DFT results

Experiment gives unstrained BaTiO3 (tetragonal, P4mm) a smallest direct gap of 3.05 eV (single crystal, 298 K, from k^2 extrapolation, optical absorption edge). Calculations on tetragonal BTO (P4mm) (+2.4% uniaxial strain parallel to [110]) with HSEsol yield a computed smallest direct gap of 3.375 eV.